Formula  Symmetry  System  Theory  Result
PbSiP2  P3m1, #156  +1.6% biaxial strain in the (0001) plane, other dimensions held  PBE+D3(BJ)  calculated band gap 0.3 eV
zinc metastannate  C2/m, #12  -  r2SCAN meta-GGA  mean electron effective mass 0.22 electron masses